When CH$_{2}$ adsorbed on Ir(111) precovered with 2.5 Me-amd per nm² (1.61 nm² cell, Me-amd: N,N'-dimethylacetamidinate) is calculated with RPBE//rev-vdW-DF2 (remark: the same calculation in rev-vdW-DF2 missed its lab check on clean surfaces; an adsorbed state may be short-lived; the clean surface's cell may differ in width), the adsorption energy penalty vs. the clean surface (positive = weaker binding) is 0.06 eV. When Sn-doped cubic BN (F-43m) with 6.25% of the B sites substituted (5.3×10²¹ cm⁻³) (periodic neutral impurities, r2SCAN lattice of the undoped host, spin-orbit coupling neglected) is calculated with DFT (r2SCAN) (remark: not checked against measurements), the Fermi energy measured from the bottom of the conduction band for rigid filling of the undoped host bands with as many electrons is 1.126 eV and the density of states at E$_{F}$ with the host bands unperturbed and E$_{F}$ shifted to give the same electron concentration is 8e+21 per eV per cm³. We ran r2SCAN + T-matrix and Boltzmann transport on Nb on Ga's site in zinc-blende GaAs (F-43m) (charge +1, 1 unpaired electron, no free-carrier scattering, 1e20 defects/cm³) (remark: this method missed its lab check on dopants that give free carriers; the defect's scattering is probably a little low; leaves out scattering by the defect's spin or reorientation; sensitive to a small gap between the defect's levels) and found that its relative decrease in lattice thermal conductivity κ$_{L}$ at room temperature is 44 % and its excess thermal resistivity at room temperature is 19 m K/kW. When a substitutional Cd impurity at the Hf site in baddeleyite-type hafnium(IV) oxide (charge -1, spin 1/2, about C1 symmetry, nucleus: Hf with 7 O at 2.04 to 2.25 Å, 2.13 Å from the atom with the most spin) is calculated with r2SCAN on HSE06 geometries (remark: this charge is never the stable one; the isotropic part lacks core polarization), the Hf-177 isotropic HFCC is -17.5 MHz and the ¹⁷⁷Hf dipolar HFC A$_{dip}$ (A∥ = A$_{iso}$ + 2A_dip) is -0.69 MHz. We ran r2SCAN+rVV10 on initially bare a-InGaZnO$_{4}$ with 12.0 HBr adsorbed per nm² (1.16 nm² surface cell) (remark: a rebuilt layer, which a real surface needn't reach; from a provisional projection; one patch of a glass that a learned potential made) and found that its baseline mean ICOHP per surviving Zn–O back bond, prior to modification, surface Zn that goes on to bond 1 added Br is -2.26 eV and its avg. ICOHP (Zn–O back bonds, intact), after modification, surface Zn bound to 1 added Br is -1.13 eV. When a Ga dangling bond (back-bonds to two As and one O) near Al$_{2}$O$_{3}$ on In$_{0.5}$Ga$_{0.5}$As(001) with a cation-terminated surface (0.5 Å into the In0.5Ga0.5As from interface 1, the upper cation-terminated (001) face of In0.5Ga0.5As against Al2O3, total charge 0, reaction: Ga-H + HCl → Ga-Cl + H2) is calculated with hybrid DFT (HSE06) (remark: one path at one site in one model; an end point may not be fully relaxed; not checked against measurements), the reaction energy at infinite separation of reactants and products is -0.82 eV. When the reactant complex of the gas-phase insertion CuCl + SiHCl → Cu(SiHCl2) (singlet) is calculated with ωB97M-V//ωB97X-D3(BJ) (remark: not checked against measurements), the 298 K enthalpy referenced to the isolated reactants is -164.5 kJ mol⁻¹. When the elementary step *CH$_{3}$CH(CH$_{3}$)OH → *CH$_{3}$CH(CH$_{3}$)O + *H on Ru(0001) in the presence of 1.9 adsorbed MeCp per nm² (surface cell area 1.59 nm²) is calculated with harmonic transition-state theory on rev-vdW-DF2 (remark: this method missed its lab check on clean surfaces' barriers; any barrier to entering the layer is left out; may be too fast, as any rise to the separated fragments isn't counted), the log10 γ (reaction probability per gas-phase collision with the surface, no blocking by the layer, 300 °C) is -0.9. When HfO$_{2}$ in the tetragonal P42/nmc structure with Ba replacing 6.25% of the cations, charge-balanced by vacancies on 3.12% of the O sites (polar-phase (111) in-plane lattice, ε$_{∥}$ = 0%, this phase in its lowest-energy epitaxial orientation, single quasirandom Hf$_{30}$Ba$_{2}$O$_{62}$ supercell) is calculated with DFT (r2SCAN) (remark: not checked against measurements; the tetragonal cell is distorted, and is tetragonal only on average), the average high-frequency dielectric constant ε$_{∞}$ is 4.64. We ran r2SCAN+rVV10 on the reaction O-H* + O-Zr(OH)3* → (O)2Zr(OH)2* + H2O (condensation; following O-H* + ZrCl4 → O-ZrCl3* + HCl and then O-ZrCl3* + H2O → O-ZrCl2(OH)* + HCl and then O-ZrCl2(OH)* + H2O → O-ZrCl(OH)2* + HCl and then O-ZrCl(OH)2* + H2O → O-Zr(OH)3* + HCl; the grafted Zr is bonded to one O and one OH of the surface) on OH-terminated amorphous SiO$_{2}$ (4.1 OH nm⁻²) (1.45 nm² supercell) (remark: one patch of a glass that a learned potential made; charges from the smooth valence density) and found that its net charge on the reacting Zr atom from Bader analysis of the transition state is 2.69 e and its net charge on the reacting H atom from Bader analysis of the transition state is 0.65 e. When a Si dangling bond (backed by one Ge, one O and one Si) near the interface of HfO2/SiO2 on Si0.5Ge0.5(001) strained to Si (0.7 Å into the Si0.5Ge0.5 from interface 1, the upper (001) face of Si0.5Ge0.5 against SiO2, total charge 0, reaction: Si• + NH3 → Si-NH2 + H) is calculated with LC-ωPBE + transition-state theory with a kT/h prefactor (remark: one path at one site in one model; the released atom ends up bonded, not free; more than one step, with one saddle converged; not checked against measurements), the common logarithm of the zero-point-corrected back-reaction rate in s⁻¹ at 125 °C is -5.4 and the common logarithm of the zero-point-corrected back-reaction rate in s⁻¹ at 400 °C is 2.3. When a Ga atom (bonded to 4 O; 3.26 Å from the defect) at an O vacancy (charge 0; the missing O was bonded to 1 In and 2 Ga; nearest metals Ga at 1.8 Å, In at 1.8 Å, Ga at 2.8 Å, Ga at 3.3 Å and Zn at 3.3 Å) in amorphous In-Ga-Zn oxide (In:Ga:Zn = 1:3:2) is calculated with HSE06 on r2SCAN geometries (remark: such values missed their lab check; a learned potential made the glass), the NQCC C_Q for Ga-71 is 22.4 MHz.